According to r2SCAN on HSE06 geometries, a copper-on-zinc substitution in zincite (ZnO) (charge +1, spin 1, about C1 symmetry, nucleus: Zn with 4 O at 1.95 to 2.04 Å, 3.27 Å from the atom with the most spin) has a quadrupole coupling constant of ⁶⁷Zn of 10.5 MHz and an atomic spin population (Voronoi partitioning) of 0.008 electrons.
At the DD-PBE0 on HSE06 geometries level, a defect pair of a silicon-on-gallium substitution and a vacancy on the zinc sublattice in InGaZnO4 (P2/m) (Ga and Zn ordered in rows, charge 0, spin 1/2, about C1 symmetry, nucleus: Zn with 4 O at 1.97 to 1.99 Å, 1.99 Å from the atom with the most spin) (remark: this charge is never the stable one) shows a quadrupole coupling constant of ⁶⁷Zn of 10.6 MHz and an atomic spin population (Voronoi partitioning) of 0.001 electrons.